Computed values

With r2SCAN+rVV10, we obtain for the band of the bend of CH bonded to two C and Ru (mixed with the C-C stretch of CH bonded to two C and Ru; the highest in wavenumber of 6 such; 2 modes per cell) at the reacting site after the step O-H* + RuCpEt(CO)2 → O-Ru(C5H5)(CO)2* + C2H6 on α-cristobalite SiO2(101) with 4.9 single silanols per nm² (1.6 nm² cell) (remark: the product may have lower forms) a relative contribution of the named vibration to the band of 59 %.

Calculations on a Cl atom (bonded to W; Cl-W 2.29 Å) of intact adsorbed WOCl4 on bare (0001) surface of α-Al2O3 (coverage 0.73 per nm²) with PBEsol ΔSCF on r2SCAN+rVV10 geometries (remark: not checked against measurements; partly dissociated, with a bond stretched by over 18%; at best metastable, as a reacted form is lower; a bond of the surface opens; less sure, as electrons probably drifted into a level that the hole pulls down) yield a Cl 2p3/2 binding energy minus that of Cl bonded to W in gaseous WOCl4 of -1.60 eV.

Calculations on the thermal Ni(tmeda)Cl2/NH3 ALD process for Ni on Ni(111) (doses: 10 Pa for 2 s then 100 Pa for 10 s, with 5 s purges, tmeda: tetramethylethylenediamine) with a mean-field microkinetic model on r2SCAN+rVV10//rev-vdW-DF2 (worse than guessing on published processes) (remark: this model missed its lab check; depends on steps whose barriers are unknown; the model has no sink for the precursor's carbon, so any that stays limits growth; the precursor may be bound too weakly, as this method favours another spin; saturation is unsure, as dense layers rebuild the surface; no growth of Ni; that may be false, as this functional puts deposition too far uphill) yield a net per-cycle Ni growth at 300 °C of 0.00 atoms/nm².

Calculations on an ordered monolayer of the carboxylic acid C9H18O2 (R-COOH → RCOO* + ½ H2, R = octyl) on bare CoSi2(111), ending in a Si-Co-Si trilayer with rev-vdW-DF2 (remark: not checked against measurements; a small difference, which magnifies errors; at one density or more, includes a rearrangement of the surface) yield a reaction energy per additional molecule as coverage goes from 4.10 to 5.47 nm⁻² (negative if favourable) of 1.4 eV.

Calculations on a Ga atom (neighbours O at 1.81, 1.84, 1.84 and 1.88 Å; nearest metal Ga at 3.10 Å; 4.6 Å from the defect) at an O vacancy holding one H (charge 0; as H on metal; the missing O was bonded to 3 Ga; nearest metals Ga at 1.7 Å, Ga at 2.5 Å, Ga at 2.7 Å, Ga at 3.2 Å and Ga at 3.7 Å) in amorphous Ga2O3 with r²SCAN (remark: a learned potential made the glass; this form is never the stable one in HSE06) yield a s-channel spin population in the atom's projector augmented-wave sphere of 0.003 electrons, a n_p↑ − n_p↓ within the atomic PAW sphere of 0.003 electrons and a d contribution to the atomic spin moment inside the PAW sphere of 0.001 electrons.

Calculations on Mn on Zr's site in monoclinic ZrO2 in P21/c (charge -1, spin 2, about C1 symmetry, nucleus: Zr with 7 O at 2.05 to 2.28 Å, 3.13 Å from the atom with the most spin) with HSE06 (remark: hardly checked against measurements for such a metal; the isotropic part is numerically unsure by about 3 MHz; the isotropic part lacks core polarization) yield an isotropic hyperfine parameter a for zirconium-91 of -3.10 MHz.

Calculations on Mg at the Σ17 (530)[001] symmetric tilt grain boundary in bcc Mo (substituting for Mo, 1.15 solute atoms per nm²) with PBEsol + Landauer transport (remark: the same calculation in r2SCAN missed its lab check on pure metals' clean boundaries; may not be converged) yield a segregation-induced change in GB specific resistance of 0.071 fΩ m², an ASR (area-specific resistance) of 0.882 fΩ m², a mean electron reflectivity of 52.2 % and a Landauer conductance divided by cross-sectional area of 0.5916 ×10¹⁵ S/m².

Calculations on the band of the antisymmetric Ru-C stretch of CH bonded to two C and Ru (4 modes per cell) at the reacting site after the step RuCp2 → C10H9Ru* + H* (RuCp2 dissociates at a C-H bond of a ring) on (2×2)-O/Ir(111), 0.25 ML in fcc hollow sites (1.0 nm² cell) with r2SCAN+rVV10 (remark: such values missed their lab check in r2SCAN+rVV10; the product may have lower forms) yield a harmonic wavenumber of the lowest mode in the band of 382 cm-1 and a ν̃_harm of the band's highest-wavenumber component of 406 cm-1.

With r2SCAN with semicore states, we obtain for an O atom (bonded to 3 In at 2.07 to 2.20 Å) in amorphous indium-zinc oxide (5:1 In:Zn) (defect-free, quenched sample 6) (remark: such values missed their lab check; a learned potential made the glass) a ¹⁷O quadrupole coupling constant (C_Q) of 2.30 MHz.

With r²SCAN, we obtain for an In atom (bonded to 6 O; 4.00 Å from the defect) at an O vacancy (charge 0; the missing O was bonded to 1 In, 1 Ga and 1 Zn; nearest metals Ga at 1.7 Å, Zn at 1.8 Å, Zn at 2.6 Å, In at 2.9 Å and Ga at 3.7 Å) in amorphous In-Ga-Zn oxide (In:Ga:Zn = 2:1:2) (remark: such values missed their lab check, which had only other elements; a learned potential made the glass) a quadrupole coupling constant C_Q of ¹¹⁵In of -172 MHz and an electric-field-gradient (EFG) asymmetry η of 0.66.

With PBEsol ΔSCF on r2SCAN geometries, we obtain for the (Ti_Si + P_Si) complex in β-trisilicon tetranitride (charge +1, atom: Ti with 4 N at 1.86 to 1.94 Å, part of the defect) (remark: such values missed their lab check, which had only other elements; less sure, as charge may have moved towards the hole) a Ti 2p core-level binding energy shift relative to substitutional Ti on the Si site in charge state 0 of 0.59 eV.

With r2SCAN molecular dynamics, we obtain for the recoil ejection of F from the surface of (100) germanium substrate, originally bare with buckled dimers in a p(2×2) pattern, that has taken up 4.7 × 10¹⁴ HF/cm² (kick along the outward normal to the F atom, which has 1 F-Ge bond to the surface and is outermost, 1.28 nm² cell at 0 K, one trajectory after a recoil of 5.554 eV) a restoring force on F at 7.55 fs of 3.37 eV/Å, a restoring force on F at 16.39 fs of 2.39 eV/Å, a restoring force on F at 26.89 fs of 1.29 eV/Å, a restoring force on F at 40.39 fs of 0.68 eV/Å and a restoring force on F at 55.39 fs of 0.34 eV/Å.

Calculations on interstitial N at the coincidence interface of C54 TiSi2(001) with N-terminated wurtzite AlN(000-1) (one solute atom per 0.79 nm², matched at 4:9 surface cells, rotated by 0.1°, AlN strained by 2.5% and 1.9%, with a the shortest axis and c the longest) with RPBE (remark: not checked against measurements; an idealized interface, with no sites tried inside the AlN) yield a ΔE_seg for the preferred segregation site, vs an interstitial site in bulk TiSi2 (<0 = bound) of -1.95 eV.

Calculations on intermediate 1 for Si-N scission in Si(NHSiH3)2(NH2)-NH2 (Si3N4 cluster model) by aqueous H2PO4⁻ (3 further explicit waters, etchant at 1 mol/L, associative path; at this point: adduct) with B3LYP-D4/C-PCM yield a distance between the central Si and the leaving N of 1.754 angstrom, a new-bond length d(Si–O) of 1.783 angstrom and a bond angle between the newly attached and departing groups of 94 °.

Calculations on an O atom (neighbours Ga at 1.83 Å (which has 5 O), In at 2.08 Å (6 O), In at 2.12 Å (5 O)) in amorphous InGaZnO4 cooled from the melt at 3 K/ps (defect-free, quenched sample 5, 1 eV broadening, energy scale calibrated to ZnO's measured peak) with r2SCAN with a full core hole (remark: such values missed their lab check; a learned potential made the glass) yield an E_onset (O K-edge, σ = 0.25 Mb) of 531.72 eV, a spectral centroid E_c of the oxygen K-edge absorption in the range 528 to 548 eV of 538.65 eV, an energy of the 1st of 3 peaks in the oxygen K-edge X-ray absorption spectrum of 533.6 eV, an O K-edge absorption peak energy (2nd of 3 peaks) of 537.8 eV and an E_peak (O K-edge absorption, peak 3 of 3) of 540.0 eV.

Calculations on an O atom (bonded to 3 In and 1 Ga; 2.53 Å from the defect) at an O vacancy holding one H (charge +1; as H on metal; the missing O was bonded to 2 In, 1 Ga and 1 Zn; nearest metals Ga at 1.6 Å, Zn at 2.1 Å, In at 2.4 Å, In at 2.5 Å and Ga at 3.2 Å) in a-InGaZnO (In:Ga:Zn = 4:1:1) with r²SCAN (remark: not checked against measurements; a learned potential made the glass; without the cell's charged background, about 0.2 eV higher per unit of positive charge; with the core hole its sign may differ) yield an initial-state O 1s core-level shift (CLS) from the mean O binding energy in the defect-free film of 0.33 eV and an O 1s BE shift (initial state only, same atom, defective minus pristine) of 0.07 eV.

Calculations on Au_Ga in cubic gallium monophosphide (charge -1, spin 1/2, about Cs symmetry, nucleus: P with 3 Ga at 2.31 to 2.35 Å and 1 Au at 2.40 Å, 3.85 Å from the atom with the most spin, mean of 2 alike) with HSE06 (remark: the isotropic part lacks core polarization) yield a smallest-magnitude principal value of the ³¹P hyperfine tensor of 24.8 MHz, a ³¹P principal hyperfine coupling constant (intermediate in magnitude) of 26.6 MHz and a ³¹P principal hyperfine coupling constant (largest in magnitude) of 116 MHz.

With HSE06 on r2SCAN+rVV10 geometries, we obtain for polar o-Hf0.25Zr0.75O2 with 6.25% of the cations replaced by Mg and 3.12% of the O sites left vacant as compensation (stress-free, one quasi-random Zr23Hf7Mg2O62 cell, uniform polarization reversal through the tetragonal structure) (remark: not checked against measurements) an energy barrier to polarisation reversal, ΔE_b of 25.1 meV per formula unit.

Calculations on the aqueous equilibrium [Pt(NH2OH)(H2O)3]²⁺ + NH2OH ⇌ [Pt(NH2OH)2(H2O)2]²⁺ + H2O (ligand, in any protonation state: hydroxylamine) with ωB97M-V/SMD//B3LYP-D4 with no outer waters (remark: this method missed its lab check; the method's mean absolute error on like measurements is 9.3 log units) yield a log10 of the complex formation constant at 25 °C of 12.0 and a standard Gibbs free energy of reaction at 25 °C of -68.6 kJ mol⁻¹.

Calculations on K hopping between interstitial positions in cubic boron monoarsenide (path: the lowest for long-range travel, charge +1) with HSE06 (remark: not checked against measurements) yield an E_m of 1.35 eV, a migration volume ΔV_m = ∂E_m/∂P of 1.0 Å^3, a dE_m/dε for in-plane biaxial strain, (001) plane (ε > 0 in tension, min. over orientations) of -33 meV/%, a highest slope of migration energy vs. tensile biaxial strain in the (001) plane among hop orientations of 24 meV/%, a (∂E_m/∂ε)_min over orientations, uniaxial stress along [110], tension positive of -134 meV/% and a maximum strain derivative of the migration barrier over orientations, uniaxial stress along [110] (tensile strain positive) of 101 meV/%.

With ωB97X-D3(BJ), we obtain for the transition state of the gas-phase ligand exchange Hf(N(CH3)2)3Cp + Al(CH3)3 → Hf(N(CH3)2)2(CH3)Cp + Al(N(CH3)2)(CH3)2 (singlet path) a distance between the Al and N atoms of the bond being made of 1.80 angstrom and a Mayer bond order (MBO) of the Al–N bond being formed of 1.03.

With r²SCAN, we obtain for Rh_Zn in B4 zinc monoxide (in its lowest form at each charge) (remark: not checked against measurements) a V_rel (q = +1, E_F = VBM) of 8.6 Å^3, a V_rel (q = +1, E_F = CBM) of 10.2 Å^3, a strain derivative of the defect formation energy, dE_f/dε, for biaxial tension in the (001) plane, q = +1, E_F at the VBM of -175 meV/% and a slope of defect formation energy vs. tensile strain, uniaxial stress along [100], charge +1, Fermi level at the valence band edge of -46 meV/%.

Calculations on Pb_Mg in rock-salt magnesium monoxide (charge +1, spin 1/2, about Oh symmetry, nucleus: O with 5 Mg at 2.02 to 2.16 Å and 1 Pb at 2.24 Å, 2.24 Å from the atom with the most spin, mean of 6 alike) with r2SCAN on HSE06 geometries (remark: in a test radical the isotropic part was over 25% off the all-electron value) yield a ¹⁷O A_iso of -77.9 MHz and an axial component of the ¹⁷O hyperfine tensor, (A∥ − A_iso)/2 of -18.4 MHz.

With optB88-vdW//rev-vdW-DF2, we obtain for the reaction Ru(acac)2* + H* → Ru(acac)* + Hacac* on Al/Ru-terminated RuAl(110) (Hacac: acetylacetone (enol), acac: acetylacetonate) (remark: the same calculation in rev-vdW-DF2 missed its lab check; the saddle is only one stage's, and another may be higher; DFT didn't follow the whole path) a ΔE‡ from the separately adsorbed reactants of 2.24 eV.